Simulation summary

With TASK, we obtain for N on O's site with added F near the interface of amorphous SiO2 on amorphous InGaZnO4 (model 2) (6.4 Å into the amorphous InGaZnO4 from interface 1) (remark: one site in one model; shallow levels aren't counted; a nearby site is lower; a lower state of another sort isn't counted; includes a wider rearrangement of the stack; its depth differs with its charge) a lowest-formation-energy charge state with the Fermi level at the valence band edge of amorphous InGaZnO$_{4}$ of 4 e and an equilibrium defect charge in the n-type limit, E$_{F}$ = E$_{C}$ of amorphous InGaZnO$_{4}$ of -2 e.
With HISS, we obtain for oxygen vacancy with incorporated sulfur near the interface between amorphous Al$_{2}$O$_{3}$ and the amorphous InGaZnO$_{4}$ beneath it (0.2 Å into the a-InGaZnO$_{4}$ from interface 1) (remark: one site in one model; shallow levels aren't counted; includes a wider rearrangement of the stack) a lowest-formation-energy charge state with the Fermi level at the valence band edge of amorphous InGaZnO$_{4}$ of 4 e and an equilibrium defect charge in the n-type limit, E$_{F}$ = E$_{C}$ of amorphous InGaZnO$_{4}$ of 0.00 e.